Formula & Space group & Case & Functional & Formation energy before relaxation [eV] & ΔM$_{net}$ [μB] \\
\hline
FeCo$_{3}$Al$_{4}$ & P4/mmm, tetragonal & neutral Fe-site vacancy, μ_Fe at the Fe-rich limit & DFT (r2SCAN) & 1.02 & 2 \\
Zr$_{5}$Sn$_{3}$P & P6$_{3}$/mcm, hexagonal & neutral Sn-site vacancy, μ_Sn at the Sn-rich limit & DFT (r2SCAN) & 3.97 & 0.0 \\
Cd2SnGeP4 & I-4 & neutral Cd vacancy, site 2a at 0 0 0, Cd-rich & DFT (r2SCAN) & 3.53 & 0.0 \\
GdBi2O4Cl & P4/mmm & neutral Bi vacancy, Bi-rich & DFT (r2SCAN) & 8.47 & 1 \\
MgSc$_{2}$S$_{4}$ & Fd$\bar{3}$m, cubic & neutral Mg-site vacancy, μ_Mg at the Mg-rich limit & DFT (r2SCAN) & 6.23 & 0.0 \\
BaMnAsF & P4/nmm, tetragonal & neutral F-site vacancy, μ_F at the F-rich limit & DFT (r2SCAN) & 6.52 & 1 \\
ordered Mg$_{0.5}$Zn$_{0.5}$Te$_{0.5}$Se$_{0.5}$ & R3m, rhombohedral & neutral Mg-site vacancy, μ_Mg at the Mg-rich limit & r2SCAN+rVV10 & 4.88 & 0.0 \\
Heusler Fe$_{2}$VGa & - & neutral Fe-site vacancy, μ_Fe at the Fe-rich limit & DFT (r2SCAN) & 1.27 & 2.2 \\